Calculated properties

- In in place of one Si atom in the top plane of the Si-terminated tetragonal WSi2(112) surface: rev-vdW-DF2 (remark: this method missed its lab check on pure metals) In-on-Si defect formation energy E_f (chemical potentials: gas-phase InH3 − 3/2 H2 for In, elemental solid for Si) -2.27 eV, energy change on moving the impurity to this site from an equivalent site 4.4 Å below the surface -2.51 eV
- single Ge-for-Mo substitution 3.1 Å under the terminating Si plane of tetragonal MoSi2(112): RPBE on rescaled rev-vdW-DF2 geometries (remark: the same calculation in rev-vdW-DF2 missed its lab check on pure metals) E_f(Ge_Mo) with respect to solid Ge and Mo 3.80 eV, energy change on moving the impurity to this site from an equivalent site 5.0 Å below the surface -0.63 eV
- B-doped Rh(110) (one substitutional dopant, site 5.2 Å below the surface), structural relaxation displaces boron from the site: rev-vdW-DF2 (remark: this method missed its lab check on pure metals) B-on-Rh defect formation energy E_f (chemical potentials: gas-phase BH3 − 3/2 H2 for B, elemental solid for Rh) -0.07 eV
- NiSi2(111) slab with one F atom substituted at the Ni site 3.8 Å below its Si-terminated surface, structural relaxation displaces fluorine from the site: rev-vdW-DF2 (remark: this method missed its lab check on pure metals) E_sub (F from HF(g) − ½ H2(g), Ni to FM bulk Ni) 3.10 eV
- Ge in place of one Si atom 2.5 Å below the Ni/Si-terminated NiSi(111) surface, axes b < a < c: RPBE on rescaled rev-vdW-DF2 geometries (remark: the same calculation in rev-vdW-DF2 missed its lab check on pure metals) E_f(Ge_Si) with respect to solid Ge and Si 0.53 eV, energy change on moving the impurity to this site from an equivalent site 4.9 Å below the surface 0.04 eV
- substitutional Mo atom in the top layer of Ru(10-10): RPBE on rescaled rev-vdW-DF2 geometries (remark: the same calculation in rev-vdW-DF2 missed its lab check on pure metals) E_f(Mo_Ru) with respect to solid Mo and Ru -0.27 eV, energy change on moving the impurity to this site from an equivalent site 4.6 Å below the surface -0.02 eV
- N in place of one Co atom 4.0 Å below the ferromagnetic Co(0001) surface, N relaxes off the site: r²SCAN+rVV10 on rescaled rev-vdW-DF2 geometries (remark: the same calculation in rev-vdW-DF2 missed its lab check on pure metals) E_f(N_Co) vs. NH3(g) − 3/2 H2(g) and FM solid Co 3.12 eV
- nickel substituted for one ruthenium atom 4.2 Å beneath the CsCl-type RuSi(110) surface terminated by both ruthenium and silicon: BEEF-vdW on rescaled rev-vdW-DF2 geometries (remark: the same calculation in rev-vdW-DF2 missed its lab check on pure metals) energy of substituting an atom from ferromagnetic solid nickel for ruthenium, with the removed atom going to solid ruthenium 1.08 eV
- boron substituted for one aluminum atom 5.5 Å beneath the aluminum-terminated (110) surface of gamma TiAl, Miller indices refer to the four-atom cell: BEEF-vdW on rescaled rev-vdW-DF2 geometries (remark: the same calculation in rev-vdW-DF2 missed its lab check on pure metals) B-on-Al defect formation energy E_f (chemical potentials: gas-phase BH3 − 3/2 H2 for B, elemental solid for Al) 0.78 eV
- substitutional Si on one Al site 5.8 Å below the Al-terminated RuAl(100) surface: r²SCAN+rVV10 on rescaled rev-vdW-DF2 geometries (remark: the same calculation in rev-vdW-DF2 missed its lab check on pure metals) E_f(Si_Al) with respect to solid Si and Al -0.42 eV
- Cl in place of one Pd atom 2.3 Å below the Pd(111) surface: r²SCAN+rVV10 on rescaled rev-vdW-DF2 geometries (remark: the same calculation in rev-vdW-DF2 missed its lab check on pure metals) substitution energy of Cl for Pd (Cl referenced to gas-phase HCl minus ½ H2, Pd to solid Pd) 2.13 eV, energy change on moving the impurity to this site from an equivalent site 4.5 Å below the surface 0.01 eV
- Co/Si-terminated CoSi2(110) slab with I substituted for one of its top-layer Si atoms, structural relaxation displaces iodine from the site: RPBE on rescaled rev-vdW-DF2 geometries (remark: the same calculation in rev-vdW-DF2 missed its lab check on pure metals) substitution energy of I for Si (I referenced to gas-phase HI minus ½ H2, Si to solid Si) 0.04 eV, energy change on moving the impurity to this site from an equivalent site 3.8 Å below the surface -3.99 eV
- TaSi2(10-12) slab with one Pt atom substituted at the Ta site 4.2 Å below its Si-terminated surface: BEEF-vdW on rescaled rev-vdW-DF2 geometries (remark: the same calculation in rev-vdW-DF2 missed its lab check on pure metals) E_f(Pt_Ta) with respect to solid Pt and Ta 1.73 eV
- W-doped stepped Ir(211) (one dopant atom on the Ir site 4.6 Å below the surface): BEEF-vdW on rescaled rev-vdW-DF2 geometries (remark: the same calculation in rev-vdW-DF2 missed its lab check on pure metals) E_f(W_Ir) with respect to solid W and Ir -1.04 eV
- W in place of one Si atom 5.1 Å below the Si-terminated C49-TiSi2(021) surface, axes a < c < b: rev-vdW-DF2 (remark: this method missed its lab check on pure metals; the real surface would probably be partly covered by its own adatoms) E_f(W_Si) with respect to solid W and Si 2.58 eV
- Ag in place of one Cu atom 4.1 Å below the Cu(111) surface: rev-vdW-DF2 (remark: this method missed its lab check on pure metals) E_f(Ag_Cu) with respect to solid Ag and Cu 0.44 eV
- Zn in place of one Si atom 0.4 Å below the Si-terminated NbSi2(10-12) surface: RPBE on rescaled rev-vdW-DF2 geometries (remark: the same calculation in rev-vdW-DF2 missed its lab check on pure metals) E_f(Zn_Si) with respect to solid Zn and Si 0.66 eV, energy change on moving the impurity to this site from an equivalent site 4.1 Å below the surface -0.50 eV
- single H-for-Si substitution 0.6 Å under the mixed Co–Si termination of CoSi(100), H sits at the side of the vacancy, whose formation is included: rev-vdW-DF2 (remark: this method missed its lab check on pure metals; the clean slab may be magnetic) substitution energy (H taken from gaseous ½ H2, Si returned to solid Si) 1.94 eV
- Al/Rh-terminated RhAl(110) with one Al atom 2.2 Å below the surface replaced by Ga: r²SCAN+rVV10 on rescaled rev-vdW-DF2 geometries (remark: the same calculation in rev-vdW-DF2 missed its lab check on pure metals) Ga-on-Al defect formation energy E_f (chemical potentials: gas-phase GaH3 − 3/2 H2 for Ga, elemental solid for Al) -0.74 eV, energy change on moving the impurity to this site from an equivalent site 4.3 Å below the surface -0.03 eV
- B in place of one Ti atom in the top plane of the Ti(0001) surface: BEEF-vdW on rescaled rev-vdW-DF2 geometries (remark: the same calculation in rev-vdW-DF2 missed its lab check on pure metals; magnetic, but relaxed without spin) B-on-Ti defect formation energy E_f (chemical potentials: gas-phase BH3 − 3/2 H2 for B, elemental solid for Ti) -0.88 eV, energy change on moving the impurity to this site from an equivalent site 4.5 Å below the surface -0.54 eV
- W substituted at the Ta position in non-crystalline Ru37Ta37N26, arithmetic mean over sites: PBEsol on r²SCAN geometries (remark: not checked against measurements; a learned potential made the glass; only 2 sites gave a value) site-substitution energy against elemental bulk W and Ta 1.22 eV
- Al/Ir-terminated IrAl(110) with one outermost Al atom replaced by Zr: rev-vdW-DF2 (remark: this method missed its lab check on pure metals) E_f(Zr_Al) with respect to solid Zr and Al -0.34 eV, energy change on moving the impurity to this site from an equivalent site 4.4 Å below the surface -0.97 eV
- Ta in place of one Ir atom 0.6 Å below the Si-terminated IrSi(011) surface, axes b < a < c: RPBE on rescaled rev-vdW-DF2 geometries (remark: the same calculation in rev-vdW-DF2 missed its lab check on pure metals) E_f(Ta_Ir) with respect to solid Ta and Ir 1.40 eV, energy change on moving the impurity to this site from an equivalent site 3.5 Å below the surface 0.64 eV
- Mo_Si in ZrSi2(021) (Si-terminated, top-plane site), axes c < a < b: BEEF-vdW on rescaled rev-vdW-DF2 geometries (remark: the same calculation in rev-vdW-DF2 missed its lab check on pure metals) E_f(Mo_Si) with respect to solid Mo and Si 2.56 eV, energy change on moving the impurity to this site from an equivalent site 5.6 Å below the surface 0.61 eV
- Mo3Si(110) slab with one Ta atom substituted at the Mo site 4.1 Å below its Si-terminated surface: rev-vdW-DF2 (remark: this method missed its lab check on pure metals) E_f(Ta_Mo) with respect to solid Ta and Mo -0.17 eV
- Mo in place of one Al atom 5.3 Å below the Al-terminated Al3Ta(110) surface: RPBE on rescaled rev-vdW-DF2 geometries (remark: the same calculation in rev-vdW-DF2 missed its lab check on pure metals) E_f(Mo_Al) with respect to solid Mo and Al 1.50 eV
- Al/Sc-terminated Al3Sc(111) with one outermost Al atom replaced by I, structural relaxation displaces iodine from the site: BEEF-vdW on rescaled rev-vdW-DF2 geometries (remark: the same calculation in rev-vdW-DF2 missed its lab check on pure metals) substitution energy of I for Al (I referenced to gas-phase HI minus ½ H2, Al to solid Al) -0.80 eV, energy change on moving the impurity to this site from an equivalent site 4.9 Å below the surface -3.16 eV
- substitutional Ge on the Si site 3.1 Å below the Ni-terminated δ-Ni2Si(100) surface, c > a > b cell setting: BEEF-vdW on rescaled rev-vdW-DF2 geometries (remark: the same calculation in rev-vdW-DF2 missed its lab check on pure metals; the clean slab may be magnetic) E_f(Ge_Si) with respect to solid Ge and Si 0.79 eV
- Al/Co-terminated CoAl(110) with one Al atom 2.1 Å below the surface replaced by Ga: rev-vdW-DF2 (remark: this method missed its lab check on pure metals; run without spin, though it may be magnetic) Ga-on-Al defect formation energy E_f (chemical potentials: gas-phase GaH3 − 3/2 H2 for Ga, elemental solid for Al) -0.91 eV, energy change on moving the impurity to this site from an equivalent site 4.1 Å below the surface -0.06 eV
- B in place of one Si atom in the top plane of the Si/Ti-terminated Ti5Si3(0001) surface: BEEF-vdW on rescaled rev-vdW-DF2 geometries (remark: the same calculation in rev-vdW-DF2 missed its lab check on pure metals) B-on-Si defect formation energy E_f (chemical potentials: gas-phase BH3 − 3/2 H2 for B, elemental solid for Si) 0.32 eV, energy change on moving the impurity to this site from an equivalent site 5.1 Å below the surface 0.00 eV
- Si-doped W(100) (one substitutional dopant, site 1.5 Å below the surface): BEEF-vdW on rescaled rev-vdW-DF2 geometries (remark: the same calculation in rev-vdW-DF2 missed its lab check on pure metals) E_f(Si_W) with respect to solid Si and W 0.46 eV, energy change on moving the impurity to this site from an equivalent site 4.6 Å below the surface -0.44 eV
- Ta in place of one Mo atom 3.0 Å below the Mo(100) surface: RPBE on rescaled rev-vdW-DF2 geometries (remark: the same calculation in rev-vdW-DF2 missed its lab check on pure metals) E_f(Ta_Mo) with respect to solid Ta and Mo -0.51 eV, energy change on moving the impurity to this site from an equivalent site 4.6 Å below the surface -0.19 eV